First-principles data

Crystal & Space group & Theory & Result \\
\hline
In2 Pd1 Rh1 & Fm$\bar{3}$m & r2SCAN & formation energy -0.51 eV per atom \\
As1 B2 K6 P2 Sb1 & P1 & TASK & mean electron effective mass 1.05 electron masses \\